Computed values

Mg7Si2O8(OH)6 (P6_3) by DFT-r2SCAN -> shortest H–O distance 0.97 Å, shortest Si–O distance 1.62 Å, shortest Mg–O distance 2.00 Å
NbCoB (Pnma) by DFT-r2SCAN -> shortest Co–B distance 2.11 Å, shortest Nb–B distance 2.44 Å
LaCoNi2 (R-3m) by DFT-r2SCAN -> shortest Co–Ni distance 2.38 Å, shortest La–Ni distance 2.84 Å
TlAgScBr6 (C2) by r²SCAN+rVV10 -> shortest Sc–Br distance 2.58 Å, shortest Ag–Br distance 2.62 Å, shortest Tl–Br distance 3.16 Å
Na2CdAcF8 (Pmmm) by DFT-r2SCAN -> shortest Cd–F distance 2.25 Å, F–F nearest-neighbor distance 2.35 Å, shortest Na–F distance 2.40 Å, shortest Ac–F distance 2.49 Å
Ca3Al5 (Cmcm) by DFT-r2SCAN -> Al–Al nearest-neighbor distance 2.69 Å, shortest Ca–Al distance 3.19 Å
Ag3IrCl8 (C222) by r²SCAN+rVV10 -> shortest Ir–Cl distance 2.33 Å, shortest Ag–Cl distance 2.46 Å
Sr2Fe2P2N (C2/m) by DFT-r2SCAN -> shortest Fe–N distance 1.85 Å, shortest Fe–P distance 2.34 Å, shortest Sr–N distance 2.70 Å
LuIrZn4 (F-43m) by DFT-r2SCAN -> Zn–Zn nearest-neighbor distance 2.49 Å, shortest Ir–Zn distance 2.93 Å, shortest Lu–Zn distance 2.94 Å
TbNiBC (P4/nmm) by DFT-r2SCAN -> shortest B–C distance 1.49 Å, shortest Ni–B distance 2.09 Å, shortest Tb–C distance 2.45 Å
ScZrTi (P-3m1) by DFT-r2SCAN -> Ti–Ti nearest-neighbor distance 2.84 Å, shortest Zr–Ti distance 3.01 Å, Sc–Sc nearest-neighbor distance 3.16 Å
Y6Ni20P13 (P-6) by DFT-r2SCAN -> shortest Ni–P distance 2.13 Å, shortest Y–P distance 2.83 Å
Ti4AuSiC2 (P-6m2) by DFT-r2SCAN -> shortest Ti–C distance 2.10 Å, shortest Ti–Si distance 2.69 Å, shortest Ti–Au distance 2.86 Å
Na2AgPS4 (Pmn2_1) by DFT-r2SCAN -> shortest P–S distance 2.04 Å, shortest Ag–S distance 2.46 Å, shortest Na–S distance 2.83 Å
Fe3Al (I4/mmm) by DFT-r2SCAN -> shortest Fe–Al distance 2.52 Å, Fe–Fe nearest-neighbor distance 2.52 Å
CsPu(AsO4)2 (P-3) by DFT-r2SCAN -> shortest As–O distance 1.63 Å, shortest Pu–O distance 2.13 Å, shortest Cs–O distance 3.24 Å